| formula | case | method | remark | segregation energy relative to a substitutional site in bulk Mo (negative = favorable segregation) [eV] |
|---|---|---|---|---|
| Cl at the Σ11 (332)[1-10] symmetric tilt grain boundary in bcc Mo | substituting for Mo 1.8 Å from the boundary plane, one solute atom per 0.93 nm² | DFT-r2SCAN | this method missed its lab check | -1.46 |